DFT results

With PBEsol on HSE06 geometries, we obtain for a defect pair of gallium at the aluminum position and the hydrogen interstitial in wurtzite aluminum nitride (charge 0, spin 1/2, about Cs symmetry, nucleus: Al with 4 N at 1.88 to 1.90 Å, 3.97 Å from the atom with the most spin, mean of 2 alike) (remark: this charge is never the stable one) a ²⁷Al quadrupolar coupling constant of 1.74 MHz and a net unpaired spin inside the atomic Voronoi polyhedron of 0.012 electrons. Calculations on Se on O's site in alpha-Al2O3 in R-3c (charge +1, spin 1/2, about C2 symmetry, nucleus: Al with 5 O at 1.76 to 2.12 Å and 1 Se at 2.33 Å, 2.33 Å from the atom with the most spin, mean of 2 alike) with HSE06 (remark: this charge is never the stable one) yield a ²⁷Al quadrupolar coupling constant of -9.18 MHz, an EFG asymmetry (V_xx − V_yy)/V_zz of 0.67, a net unpaired spin inside the atomic Voronoi polyhedron of 0.023 electrons, a spin-up minus spin-down s occupation in the atom's PAW sphere of 0.001 electrons, an integrated p spin density inside the atomic PAW sphere of 0.005 electrons and a d-orbital spin population in the atom's PAW sphere of 0.004 electrons.